Simulation summary

1. Mg$_2$Si in No. 225: GGA-PBEsol maximum phonon frequency at Γ with the non-analytical term correction 341 cm⁻¹, longitudinal-optical (LO) phonon frequency at the Brillouin zone center 341 cm⁻¹ [experimental value: zone-centre LO phonon = 350 cm⁻¹ (300 K, free-carrier Drude term subtracted, dispersive Fourier reflection spectroscopy)]
2. RbClO$_3$ in No. 160: r2SCAN+D3 maximum phonon frequency at Γ with the non-analytical term correction 1024 cm⁻¹